[MACE-MPA-0 (machine-learned potential)] InGaGe2O7 [Imma, #74] (remark: doubtful: the cell and its end members may not have kept one structure): mixing energy relative to In2Ge2O7 and Ga2Ge2O7 in the Fd-3m structure = -3.588 meV/atom